First-principles data

r2SCAN predicts that Sn2CaSe3 in No. 12 has a lattice constant a of 7.349 Å, a lattice constant b of 12.80 Å, a lattice constant c of 4.249 Å, a density of 5.236 g/cm³, a mean distance to the nearest neighbour of 2.988 Å and a β of the conventional cell of 125.3 °. r2SCAN gives Y substituting for Sc in C15 ScAl2 in Fd-3m (1 in 8) a lattice constant a of 7.595 Å, a mean distance from the doped site to its 16 nearest neighbours of 3.207 Å and a change in volume per atom of 1.576 %. PBEsol predicts that I replacing S (site 3 of 4) in NbRbS3 in No. 8 (substituted fraction x = 1/18) has a lattice constant a of 9.891 Å, a lattice constant b of 13.64 Å, a lattice constant c of 6.171 Å, a mean distance from the doped site to its 2 nearest neighbours of 2.942 Å and a change in volume per atom of -0.015 %. r2SCAN gives Se replacing At in YLiFr2At6 in No. 225 (substituted fraction x = 1/24) a lattice constant a of 12.35 Å, a mean distance from the doped site to its 2 nearest neighbours of 2.573 Å and a change in volume per atom of -1.220 %. r2SCAN gives Mg replacing Si in SiN2 in No. 205 (substituted fraction x = 1/16) a lattice constant a of 4.468 Å, a mean distance from the doped site to its 6 nearest neighbours of 2.040 Å and a change in volume per atom of 1.920 %. r2SCAN predicts that GaIn3As3Sb in No. 25 has a lattice constant a of 4.314 Å, a lattice constant b of 8.678 Å and a lattice constant c of 6.094 Å. r2SCAN predicts that Cd4HgZn3Se8 in Cm has a lattice constant a of 28.71 Å, a lattice constant b of 4.199 Å and a lattice constant c of 7.290 Å. PBEsol predicts that W replacing vanadium (14-fold site) in Fe3Ru3V2 in No. 160 (substituted fraction x = 1/8) has a lattice constant a of 4.147 Å, a lattice constant c of 20.35 Å, a mean distance from the doped site to its 14 nearest neighbours of 2.714 Å and a change in volume per atom of 0.848 %. PBEsol gives Se replacing O (site 4 of 7) in Ag2S2O7 in No. 2 (dopant: Se, 3.57%) a lattice constant a of 6.948 Å, a lattice constant b of 7.008 Å, a lattice constant c of 7.252 Å, a mean distance from the doped site to its nearest neighbour of 2.192 Å and a change in volume per atom of 5.531 %. PBEsol gives Mn replacing W in W2B in No. 140 (dopant: Mn, 25%) a lattice constant a of 5.455 Å, a lattice constant c of 4.608 Å, a mean distance from the doped site to its 15 nearest neighbours of 2.695 Å and a change in volume per atom of -5.833 %. r2SCAN predicts that Br replacing Te (next to 3 Ge and 2 La) in AgLaGeTe3 in No. 11 (substituted fraction x = 1/12) has a lattice constant a of 8.786 Å, a lattice constant b of 4.304 Å, a lattice constant c of 9.728 Å, a mean distance from the doped site to its 5 nearest neighbours of 3.222 Å and a change in volume per atom of -1.114 %. PBEsol gives Fe replacing Cu in L11 CuPt (substituted fraction x = 1/16) a lattice constant a of 2.706 Å, a lattice constant c of 12.66 Å, a mean distance from the doped site to its 12 nearest neighbours of 2.666 Å and a change in volume per atom of 0.185 %. HSE06 gives Na4CdAs2 in R-3m a lattice constant a of 5.135 Å, a lattice constant c of 26.38 Å, a density of 2.929 g/cm³, a mean distance to the nearest neighbour of 2.779 Å and a shortest distance between two atoms of 2.491 Å. r2SCAN gives Tl replacing Sn in SnRbCl3 in No. 148 (dopant: Tl, 12.5%) a lattice constant a of 8.080 Å, a lattice constant c of 19.51 Å, a mean distance from the doped site to its 3 nearest neighbours of 3.084 Å and a change in volume per atom of -1.728 %. r2SCAN gives As replacing Nb in Nb3S4 in No. 176 (substituted fraction x = 1/12) a lattice constant a of 9.663 Å, a lattice constant c of 3.394 Å, a mean distance from the doped site to its 8 nearest neighbours of 2.767 Å and a change in volume per atom of 1.171 %. r2SCAN gives CoIrTa4 in No. 124 a lattice constant a of 6.189 Å and a lattice constant c of 5.120 Å. r2SCAN predicts that Mn substituting for V in Nb2VW in P4/mmm (1 in 8) (remark: not the ground state; doubtful) has a lattice constant a of 4.513 Å, a lattice constant c of 3.189 Å, a mean distance from the doped site to its 8 nearest neighbours of 2.726 Å and a change in volume per atom of -0.528 %. r2SCAN gives Zr3As2 in No. 62 a lattice constant a of 10.59 Å, a lattice constant b of 3.764 Å, a lattice constant c of 10.14 Å, a density of 6.959 g/cm³, a mean distance to the nearest neighbour of 2.729 Å and a shortest distance between two atoms of 2.704 Å. PBEsol gives Ru substituting for Co (next to 4 Co and 8 Pt) in Co2Pt2PdNi in P4mm (25% Ru) a lattice constant a of 2.660 Å, a lattice constant c of 11.02 Å, a mean distance from the doped site to its 12 nearest neighbours of 2.664 Å and a change in volume per atom of 1.522 %. r2SCAN predicts that Br substituting for Te in ZnInAsTe in R3m (1 in 7) has a lattice constant a of 4.327 Å, a lattice constant c of 21.39 Å, a mean distance from the doped site to its 4 nearest neighbours of 2.854 Å and a change in volume per atom of 1.173 %. r2SCAN gives PdAgO3 in Cmmm a lattice constant a of 7.266 Å, a lattice constant b of 10.45 Å and a lattice constant c of 3.099 Å. PBEsol gives InAgCa2 in No. 51 a lattice constant a of 5.234 Å, a lattice constant b of 3.729 Å, a lattice constant c of 10.54 Å, a density of 4.888 g/cm³, a mean distance to the nearest neighbour of 3.164 Å and a shortest distance between two atoms of 3.142 Å. r2SCAN gives Ta replacing Sc in Rh5Sc2B2Ge in No. 127 (substituted fraction x = 1/8) a lattice constant a of 9.104 Å, a lattice constant c of 3.167 Å, a mean distance from the doped site to its 17 nearest neighbours of 2.900 Å and a change in volume per atom of -0.115 %. r2SCAN gives Ti6Ta2Mo in P-3 a lattice constant a of 7.937 Å and a lattice constant c of 2.827 Å.